Simulation summary

OH-terminated amorphous SiO2 (4.1 OH nm⁻²), reaction Co(CO)3(NO) → Co(CO)2(NO)* + CO at a full inhibitor layer of (dimethylamino)trimethylsilane (bound by SiMe3(NMe2) + H* → SiC3H9* + C2H7N; 2.8 per nm²), less one molecule per cell,, slab cell with a surface area of 1.45 nm²
functional: HSE06-D3(BJ)//r2SCAN+rVV10
remark: not checked against measurements; its electronic state is in doubt; one patch of a glass that a learned potential made; the slab has a lower form
ΔE_rxn (separated reactants → adsorbed products): 0.68 eV
ΔE_rxn (separated reactants → separated products): 0.82 eV

OH-terminated amorphous HfO2 (6.7 OH nm⁻²), reaction O-H* + Hf(NMe2)4 → O-Hf(NMe2)3* + HNMe2 (Hf(NMe2)4 = tetrakis(dimethylamido)hafnium) at a full inhibitor layer of FC6H4NH2 (bound by FC6H4NH2 + OH* → C6H5NF* + H2O; 3.3 per nm²), slab cell with a surface area of 1.19 nm²
functional: ωB97M-V//r2SCAN+rVV10
remark: not checked against measurements; a surface atom is drawn up, over an unknown barrier; one patch of a glass that a learned potential made; the inhibitors move aside, over an unknown barrier
ΔE_rxn (separated reactants → adsorbed products): -0.98 eV
ΔE_rxn (separated reactants → separated products): -0.68 eV